Simulation summary

NiTiGe in P4/nmm by MACE-MPA-0 (machine-learned potential) → cell volume per atom 14.2 Å^3/atom